HSE06 hybrid DFT predicts that Se on O's site in monoclinic HfO2 in P21/c (on the O site with 3 Hf neighbours at a mean 2.08 Å, net spin 0 μB at charge 0 and 1 μB at charge -1) (remark: the host also self-traps holes; such energies were too low in their lab check) has a vertical PL energy, valence band hole captured by the defect at q = -1 of 4.63 eV.